Simulation summary

Q: What does DFT-PBEsol give for the band of the Si-Cl stretch of Cl bonded to Si (mixed with the motion of the slab's own bonds; one mode per cell) at the reacting site after the step GaCl3(g) → GaCl2* + Cl* (at two bonded surface atoms (bare Si and bare Si)) on otherwise H-saturated Si(110) surface (1.3 nm² surface cell) (remark: not checked against measurements; the product may have lower forms)?
A: The integrated IR absorption intensity per cell, polarised along the surface normal is 7.5 km/mol.

Q: What does DFT-PBEsol give for the band of the umbrella of CH3 bonded to Si (3 modes per cell) at the reacting site before the step O-SiMe3* + BCl3 → O-BCl2* + SiMe3Cl (earlier: SiMe3(NMe2) binds at O-H and loses NMe2 as HNMe2) on α-cristobalite SiO2(101) with 4.9 single silanols per nm² (1.6 nm² cell) (remark: not checked against measurements; rough, from few k-points)?
A: The IR band intensity per simulation cell (sum over both field directions parallel to the surface) is 100 km/mol.

Task: estimate the rev-vdW-DF2 result for the band of the twist of NH2 bonded to Hf and N (mixed with the rock of NH2 bonded to Hf and N; bend of NH bonded to Hf and N; one mode per cell) at the reacting site after the step N-HfCl3* + N2H4 → N-HfCl2(NHNH2)* + HCl (earlier: HfCl4 binds at N-H and loses Cl as HCl) on β-phase Si₃N₄ (0001) surface with areal densities of 6.0 NH₂/nm² and 6.0 NH/nm² (1.5 nm² surface cell) (remark: not checked against measurements; the product may have lower forms).
Answer: integrated IR absorption intensity per cell, polarised along the surface normal 1.8 km/mol

Task: estimate the rev-vdW-DF2 result for the band of the O-H stretch of hydrogen-bonded OH bonded to two Al (the higher in wavenumber of 2 such; one mode per cell) at the reacting site before the step O-SiMe3* + TiCl4 → O-TiCl3* + SiMe3Cl (earlier: SiMe3(NMe2) binds at O-H and loses NMe2 as HNMe2) on hydroxylated (0001) surface of α-Al₂O₃ at a bridging OH coverage of 15.3 nm⁻² (1.4 nm² surface cell) (remark: not checked against measurements).
Answer: integrated IR absorption intensity per cell, polarised along the surface normal 140 km/mol

Task: estimate the r²SCAN+rVV10 result for the band of the bend of CH bonded to two C and O (2 modes per cell) at the reacting site after the step AlMe2(OiPr) → AlMe(OiPr)* + Me* on bare (0001)-oriented Ru (1.0 nm² surface cell) (remark: not checked against measurements; the product may have lower forms).
Answer: integrated IR absorption intensity per cell, polarised along the surface normal 3.4 km/mol

Task: estimate the r²SCAN+rVV10 result for the band of the umbrella of CH3 bonded to Si (3 modes per cell) at the reacting site after the step O-H* + SiMe3(NMe2) → O-SiMe3* + HNMe2 on Si₀.₅Ge₀.₅(100), dimers OH-terminated on Si and H-terminated on Ge, alternating sides along the row (1.2 nm² surface cell) (remark: not checked against measurements; one random arrangement of the alloy; the product may have lower forms).
Answer: integrated IR absorption intensity per cell, polarised along the surface normal 35 km/mol

Task: estimate the DFT-PBEsol result for the band of the bend of CH bonded to two C and two Ta (mixed with the C-C stretch of CH bonded to two C and two Ta; the 3rd highest in wavenumber of 9 such; one mode per cell) at the reacting site after the step RuCp2 → Ru(C5H5)* + C5H5* on bare (110)-oriented Ta (1.2 nm² surface cell) (remark: not checked against measurements; the product may have lower forms).
Answer: integrated IR absorption intensity per cell, polarised along the surface normal 0.3 km/mol

Task: estimate the r²SCAN+rVV10 result for the band of the O-H stretch of weakly hydrogen-bonded OH bonded to In and Zn (one mode per cell) at the reacting site after the step O-H* + O-SiH2(NEt2)* → (O)2SiH2* + HNEt2 (earlier: SiH2(NEt2)2 binds at O-H and loses NEt2 as HNEt2) on InGaZnO₄ (amorphous, surface OH: 6.9 nm⁻²) (1.2 nm² surface cell) (remark: not checked against measurements; one small patch, and a learned potential made the glass; the product may have lower forms).
Answer: integrated IR absorption intensity per cell, polarised along the surface normal 6.9 km/mol

Q: What does r²SCAN+rVV10 give for the band of the bend of NH bonded to three Ti (mixed with the symmetric Ti-N stretch of NH bonded to three Ti; Ti-N stretch of NH bonded to three Ti; the 2nd highest in wavenumber of 3 such; 10 modes per cell) on (111) surface of TiN with every site of the next N layer taken by NH (0.9 nm² surface cell) (remark: not checked against measurements; an idealized termination; less sure, as it couples to atoms that were held)?
A: The integrated IR absorption intensity per cell, polarised along the surface normal is 0.0 km/mol.

Task: estimate the DFT-PBEsol result for the band of the torsion of OH bonded to Hf (mixed with the Hf-O stretch of OH bonded to Hf; 3 modes per cell) on hydroxylated m-HfO₂(1̄11) with 2.3 terminal and 2.3 bridging OH groups per nm² (1.3 nm² surface cell) (remark: not checked against measurements).
Answer: integrated IR absorption intensity per cell, polarised along the surface normal 150 km/mol

Q: What does DFT-PBEsol give for the band of the in-plane vibration of H bonded to three Rh (the lower in wavenumber of 2 such; one mode per cell) at the reacting site before the step Cl* + H* → HCl (earlier: HCl dissociates at a bond to H) on bare (111)-oriented Rh (1.0 nm² surface cell) (remark: not checked against measurements)?
A: The integrated IR absorption intensity per cell, polarised along the surface normal is 0.0 km/mol.

Task: estimate the rev-vdW-DF2 result for the band of the symmetric C-H stretch of CH2 bonded to C and Ir (mixed with the antisymmetric C-H stretch of CH3 bonded to C; one mode per cell) at the reacting site before the step ZnEt* → Zn* + Et* (earlier: ZnEt2 dissociates at its bond to Et) on bare (111)-oriented Ir (1.0 nm² surface cell) (remark: not checked against measurements).
Answer: integrated IR absorption intensity per cell, polarised along the surface normal 3.2 km/mol